formula	symmetry	system	functional	remark	result
TaWS3Se	No. 156	-	r2SCAN+rVV10	-	density of states within about 0.2 eV of the Fermi level 0.393 states/eV per atom
3R beta-diindium triselenide	-	-	vdW-DF-C09	doubtful	density of states within about 0.2 eV of the Fermi level 0.110 states/eV per atom
Mn2SeTe	No. 99	-	LDA (VWN)	-	density of states within about 0.2 eV of the Fermi level 0.705 states/eV per atom; mean Fermi velocity 2.572 10⁵ m/s; spin polarisation near the Fermi level 45.54 %; largest spin moment on one atom 1.491 μB
MoWP2Br2	P-6m2	-	DFT-LDA	-	density of states within about 0.2 eV of the Fermi level 0.862 states/eV per atom
V6PbGe	No. 187	-	TPSS	-	density of states within about 0.2 eV of the Fermi level 1.220 states/eV per atom
AsRuO3	No. 160	-	DFT (PBE)	-	density of states within about 0.2 eV of the Fermi level 0.617 states/eV per atom
Hf2NCl	No. 187	-	DFT (PBE)	-	density of states within about 0.2 eV of the Fermi level 0.313 states/eV per atom; mean Fermi velocity 4.279 10⁵ m/s
YMo4N5	No. 123	-	DFT (PBEsol)	-	density of states within about 0.2 eV of the Fermi level 0.718 states/eV per atom
AlB2-type titanium diboride	No. 191	-	RPBE	-	density of states within about 0.2 eV of the Fermi level 0.133 states/eV per atom
beta-manganese monoboride	-	-	DFT (PBEsol)	-	density of states within about 0.2 eV of the Fermi level 0.588 states/eV per atom; spin polarisation near the Fermi level 28.78 %; largest spin moment on one atom 1.823 μB
NbMoS2Se2	No. 156	biaxially strained by -3.6% in the (0001) plane	DFT (PBE)	-	density of states within about 0.2 eV of the Fermi level 0.480 states/eV per atom
face-centered cubic aluminum	-	-	PBEsol+D3(BJ)	-	density of states within about 0.2 eV of the Fermi level 0.380 states/eV per atom; mean Fermi velocity 14.80 10⁵ m/s